Calculated properties

r²SCANh predicts that Sr3Nb2O8 [C2/m, #12] (spin-unpolarized) has a formation enthalpy of -3.15 eV per atom.

r²SCAN+U gives Fe2VO4 [Imma] a mass per unit volume of 5.00 g/cm³ and an energy relative to the most stable decomposition products of 7 meV per atom.

DFT-HSE06 gives K3Ag3P2 [R-3m] a calculated Eg (direct) of 1.73 eV and a calculated Eg (with SOC) of 1.70 eV.

r²SCAN+U predicts that AuCrF3 [Pmmn] has a mass per unit volume of 7.46 g/cm³, an energy relative to the most stable decomposition products of 91 meV per atom and an electronic DOS g(EF) of 0.10 per eV per atom.